Simulation summary

HSE06 (relaxed in HSE06) predicts that hydrogen interstitial (H_i) in a-In-Ga-Zn-O with In:Ga:Zn = 2:2:1 (site-averaged value) (remark: a learned potential made the glass; not checked against measurements; some of its traps are shallow in r2SCAN, and may ionise in a larger cell) has a total energy of the O–H configuration with two electrons trapped nearby minus that of the hydride, both at charge -1 of -0.56 eV.